Computed values

Task: estimate the r2SCAN result for Sb₂O₃ (No. 43).
Answer: density 4.370 g cm⁻³, average nearest-neighbor distance ⟨dNN⟩ 1.958 Å, lattice parameter a 9.171 Å, unit cell dimension b 19.99 Å, c 4.834 Å and Sb-site bond length averaged over the 4 nearest neighbours 2.333 Å
Experiment gives Sb2O3 (phase not stated) a density of 5.76 g/cm³ (one of two listed values).

Task: estimate the PBEsol result for ferroelectric LiTaO₃ (+2.25% biaxial strain in the (0001) plane).
Answer: min. optical phonon freq. at Γ (imag. as negative) 131.3 cm⁻¹

Q: What does PBE+U give for Na₂CoRe₂O₈ (No. 2)?
A: The net spin moment is 0.08 μB per atom.

Q: What does LDA give for CaMnSi (P4/nmm) (remark: doubtful: it includes the strain energy of another functional's geometry)?
A: The formation enthalpy is -0.35 eV per atom.

Task: estimate the PBEsol result for YScN₂ (No. 12) (-0.8% uniaxial strain along [100]).
Answer: cell volume per atom 12.7 A^3/atom

Task: estimate the PBE result for LaLuO3 (C2/m) (+0.75% uniaxial strain along [010]).
Answer: computed minimum direct energy gap 4.062 eV
Measurements on unstrained LaLuO3 (perovskite, Pnma) find an optical gap of 5.6 eV.

Task: estimate the r2SCAN result for Na4Ag4SeSTe2 (I4mm).
Answer: cell volume per atom 23.1 A^3/atom

Task: estimate the PBE result for a two-dimensional crystal of Mg₂SiSe₆S (+0.75% biaxial strain in its plane) (remark: doubtful: the cells may differ in a second way, such as a distortion that only some of them made, so their differences needn't come from the stated change).
Answer: average nearest-neighbor distance ⟨dNN⟩ 2.361 Å, thickness between the outermost atoms 3.393 Å, shortest center-to-vertex distance in the Si coordination polyhedron 2.267 Å and distance from Si to its farthest first-shell neighbor 2.337 Å